DFT-PBEsol predicts that Ta-site Nb (Nb(Ta)) (6-fold site) in Zr2Ta4C5Si (Pm) (1 in 8) has a density of states N(E) averaged over approximately EF ± 0.4 eV of 0.308 states/eV per atom.

DFT-PBEsol predicts that O-site N (N(O)) (4-fold site) in La2Nb2O5S2 (I4/mmm) (20% N) has a density of states N(E) averaged over approximately EF ± 0.4 eV of 0.240 states/eV per atom.

DFT-r2SCAN predicts that Ni6SbTe2 (I4mm) has a density of states N(E) averaged over approximately EF ± 0.4 eV of 0.677 states/eV per atom.

DFT-r2SCAN predicts that Cr substituting for Co in Co3NiAs3S5 (R3) (1 in 6) has a density of states N(E) averaged over approximately EF ± 0.4 eV of 0.416 states/eV per atom.

DFT-r2SCAN gives Hf3Rh4In (R-3m) a density of states N(E) averaged over approximately EF ± 0.4 eV of 0.653 states/eV per atom.

vdW-DF-cx gives a neutral Se monovacancy (V(Se)) (next to 3 Mo) in Mo3ReS4Se4 (Pmm2) (24-atom cell) a density of states N(E) averaged over approximately EF ± 0.4 eV of 0.344 states/eV per atom.

rVV10 predicts that Pt3Se4 (R-3m) has a density of states N(E) averaged over approximately EF ± 0.4 eV of 0.373 states/eV per atom.

DFT-PBEsol gives a neutral C interstitial in AuAl7 (Fm-3m) (64-atom cell) a density of states N(E) averaged over approximately EF ± 0.4 eV of 0.371 states/eV per atom.

GAM predicts that CsMnVCl6 (P312) has a density of states N(E) averaged over approximately EF ± 0.4 eV of 0.458 states/eV per atom, a degree of spin polarisation around EF of 100 % and a max. atomic spin moment ms of 4.531 μ_B.

DFT-HSE06 gives Cu-site Pd (Pd(Cu)) in SrPt2CuGa (I-4m2) (1 in 5) a density of states N(E) averaged over approximately EF ± 0.4 eV of 0.327 states/eV per atom.

vdW-DF2 gives Pd substituting for Au in Nb6RhAu (Pm-3) (1 in 4) a density of states N(E) averaged over approximately EF ± 0.4 eV of 1.062 states/eV per atom.

DFT-r2SCAN predicts that Ti5TaRu6 (Immm) (remark: doubtful: the average over energy may be far from the value at the Fermi level itself, and can even change the other way) has a density of states N(E) averaged over approximately EF ± 0.4 eV of 0.387 states/eV per atom.

DFT-r2SCAN gives N-site P (P(N)) in Ca2N (calcium subnitride) (R-3m) (1 in 16) a density of states N(E) averaged over approximately EF ± 0.4 eV of 0.281 states/eV per atom.

DFT-PBEsol gives a neutral Mo monovacancy (V(Mo)) in MoCuAl2 (P4/mmm) (32-atom cell) a density of states N(E) averaged over approximately EF ± 0.4 eV of 0.495 states/eV per atom, a degree of spin polarisation around EF of 7.48 % and a max. atomic spin moment ms of 0.305 μ_B.

DFT-HSE06 predicts that Pt-site Pd (Pd(Pt)) in Pt2NiCu9 (P-3m1) (1 in 6) has a density of states N(E) averaged over approximately EF ± 0.4 eV of 0.286 states/eV per atom.

DFT-r2SCAN predicts that a neutral Hf monovacancy (V(Hf)) in Hf4CuSi (P4/mcc) (24-atom cell) has a density of states N(E) averaged over approximately EF ± 0.4 eV of 0.894 states/eV per atom.

DFT-PBEsol gives a neutral Ga vacancy in Mg5In2Ga (C2/m) (32-atom cell) a density of states N(E) averaged over approximately EF ± 0.4 eV of 0.399 states/eV per atom.

DFT-r2SCAN predicts that Zr3Ti3GaSb2 (P-62m) has a density of states N(E) averaged over approximately EF ± 0.4 eV of 0.505 states/eV per atom.

DFT-PBEsol predicts that Zr5TaSb2 (C2/c) has a density of states N(E) averaged over approximately EF ± 0.4 eV of 0.826 states/eV per atom.

optB88-vdW predicts that Ge-site Sb (Sb(Ge)) (site 5 of 6) in Ge6C (C2/m) (1 in 24) has a density of states N(E) averaged over approximately EF ± 0.4 eV of 0.106 states/eV per atom.

HSEsol gives Hf5TiN5 (C2/m) a density of states N(E) averaged over approximately EF ± 0.4 eV of 0.318 states/eV per atom.

DFT-r2SCAN predicts that a neutral Y antisite on the Cu site (Y(Cu)) in YPt2Cu (P4/mmm) (32-atom cell) (remark: doubtful) has a density of states N(E) averaged over approximately EF ± 0.4 eV of 0.249 states/eV per atom.

r²SCAN+SOC gives Tl substituting for Al in Sr2Pd4Zn3Al (P-4m2) (1 in 4) a density of states N(E) averaged over approximately EF ± 0.4 eV of 0.395 states/eV per atom.

DFT-PBEsol gives a neutral Fe monovacancy (V(Fe)) in Sr3Fe2GaO9 (P-3m1) (45-atom cell) a density of states N(E) averaged over approximately EF ± 0.4 eV of 0.383 states/eV per atom, a degree of spin polarisation around EF of -20.86 %, a net spin magnetisation per cell of 16.99 μ_B and a max. atomic spin moment ms of 2.180 μ_B.